First-principles data

r²SCAN+rVV10 predicts that Ti2V2CN3 in Pm has a density of states within about 0.2 eV of the Fermi level of 0.344 states/eV per atom.
HSE06+D3(BJ) gives zirconium ditelluride in P6₃mc (lattice parameters set to TiTe₂ values) a density of states within about 0.2 eV of the Fermi level of 0.306 states/eV per atom.
DFT (LDA) gives Pb2ZnSe2Te in P-3m1 (on the lattice of Pb2CdSe2Te) a density of states within about 0.2 eV of the Fermi level of 0.031 states/eV per atom.
DFT (LDA) predicts that ordered ZrS₀.₅Se₀.₅Te in P3m1 (1.5 GPa) has a density of states within about 0.2 eV of the Fermi level of 0.299 states/eV per atom.
DFT-HSE06 predicts that AlMg₃Rh₄ in P4/mmm has a density of states within about 0.2 eV of the Fermi level of 0.303 states/eV per atom.
DFT-HSE06 predicts that C₃Ga₂Hf₅ in R3̄m (4 GPa) has a density of states within about 0.2 eV of the Fermi level of 0.210 states/eV per atom.
optB88-vdW predicts that AuIn₂Pd₂Sb in R3̄m has a density of states within about 0.2 eV of the Fermi level of 0.493 states/eV per atom.
PBEsol+SOC gives In₂Ni₃Ti in P4/mmm a density of states within about 0.2 eV of the Fermi level of 0.388 states/eV per atom.